DFT results

Mg<sub>6</sub>Zr<sub>3</sub>Sc<sub>5</sub> (Amm2) (Amm2 ordering, 62% unlike pairs) was studied in MACE-MPA-0 (machine-learned potential), where its heat of formation equals 0.0 eV atom⁻¹.
Within MACE-MPA-0 (machine-learned potential), Sr<sub>2</sub>Pd<sub>2</sub>SiGe<sub>5</sub> (Amm2) is found to have a heat of formation of -0.5 eV atom⁻¹.
Cs<sub>2</sub>Pb<sub>2</sub>STe<sub>2</sub> (C2/m) was studied in DFT (LDA) (remark: doubtful: it includes the strain energy of another functional's geometry), where its heat of formation equals -0.7 eV atom⁻¹.
Sc<sub>3</sub>SbSe<sub>2</sub>Te<sub>4</sub> (Pm) was studied in rSCAN (remark: doubtful: it includes the strain energy of another functional's geometry), where its heat of formation equals -1.2 eV atom⁻¹.
Within DFT-r2SCAN, AgLi2LaBi2 (P-3m1) is found to have a heat of formation of -0.7 eV atom⁻¹.
Within DFT-r2SCAN, CdSn<sub>3</sub>O<sub>4</sub> (I4mm) (remark: doubtful: it includes the strain energy of another functional's geometry) is found to have a heat of formation of -1.3 eV atom⁻¹.
AuAgSn<sub>4</sub> (P4/mmm) was studied in DFT-r2SCAN, where its heat of formation equals 0.0 eV atom⁻¹.
Ti5Nb (P6/mmm) was studied in MACE-MPA-0 (machine-learned potential), where its heat of formation equals 0.0 eV atom⁻¹.
Within RPA@r2SCAN, BaScTe<sub>2</sub>F (P4/mmm) is found to have a heat of formation of -2.3 eV atom⁻¹.
Rh<sub>2</sub>I<sub>5</sub>Br (Cm) was studied in PET-OMat-S (machine-learned potential) (remark: doubtful: it includes the strain energy of another functional's geometry), where its heat of formation equals -0.4 eV atom⁻¹.
Hf3SSe5 (P31m) was studied in vdW-DF2, where its heat of formation equals -1.4 eV atom⁻¹.
Within DFT-r2SCAN, ZnCu<sub>2</sub>Al<sub>2</sub>Te<sub>6</sub> (P1) is found to have a heat of formation of -0.3 eV atom⁻¹.
PtNi6AgAl8 (Cmmm) was studied in optB88-vdW (remark: doubtful: it includes the strain energy of another functional's geometry), where its heat of formation equals -0.6 eV atom⁻¹.
Within BEEF-vdW, Hf<sub>7</sub>AlC<sub>2</sub>N<sub>2</sub> (Pmm2) is found to have a heat of formation of -0.8 eV atom⁻¹.
Within OFR2, InGa<sub>2</sub>NAs<sub>2</sub> (P3m1) (remark: doubtful: it includes the strain energy of another functional's geometry) is found to have a heat of formation of -0.1 eV atom⁻¹.
VAg<sub>3</sub> (Pm-3m) was studied in TM, where its heat of formation equals 0.4 eV atom⁻¹.